First-principles data

Cu atom inserted into amorphous SiO2, q = 0, mean over supercells
functional: HSE06 on r2SCAN geometries
remark: not checked against measurements; a learned potential made the glass
migration barrier over 10 Å from the lowest-energy site: 0.51 eV

extra Cu atom in densified amorphous SiO2, q = +1, mean over supercells
functional: PBEsol on r2SCAN geometries
remark: not checked against measurements; the glass is a bond-switching model
migration barrier over 10 Å from the lowest-energy site: 0.70 eV

an extra Ca atom in amorphous sp²-bonded BN, charge 0, mean over cells
functional: PBEsol on r2SCAN geometries
remark: not checked against measurements; the glass is a bond-switching model; the guest binds to a flaw of the glass in some cells; a lower path may be missing
migration barrier over 10 Å from the lowest-energy site: 2.74 eV

single Mg atom inserted into the a-Si:H network at 10 at.% H, q = 0, mean over supercells
functional: r2SCAN+rVV10 on r2SCAN geometries
remark: not checked against measurements; a learned potential made the glass; a saddle is unconfirmed; charge or spin leaves the guest in some cells; may be too low, as a lower state was found
migration barrier over 10 Å from the lowest-energy site: 2.09 eV

an extra Zn atom in silicon-rich hydrogenated amorphous silicon nitride (SiN:H) with 13% H, charge 0, mean over cells
functional: r2SCAN meta-GGA
remark: not checked against measurements; the glass is a bond-switching model
migration barrier over 10 Å from the lowest-energy site: 2.34 eV

excess Mg atom dissolved in porous OSG (SiCOH) at two methyl groups per three Si, q = +2, mean over supercells
functional: HSE06 on r2SCAN geometries
remark: not checked against measurements; the glass is a bond-switching model
migration barrier over 10 Å from the lowest-energy site: 1.89 eV

Na atom inserted into amorphous MgSiO3, q = +1, mean over supercells
functional: PBEsol on r2SCAN geometries
remark: not checked against measurements; a learned potential made the glass
migration barrier over 10 Å from the lowest-energy site: 2.17 eV

extra aluminum atom in CH2-bridged organosilicate glass (SiCOH) with a CH2 bridge fraction of 0.25, q = 0, mean over supercells
functional: DD-PBE0 on r2SCAN geometries
remark: not checked against measurements; the glass is a bond-switching model
migration barrier over 10 Å from the lowest-energy site: 2.53 eV